Simulation summary

Crystal; Space group; Case; Theory; Atomic volume [Å³/atom]
Mg2La2Pd; #139; +3% biaxial strain in the (001) plane; vdW-DF-C09; 27
PbSn; #166; -3% uniaxial strain along [1-100]; DFT-LDA; 35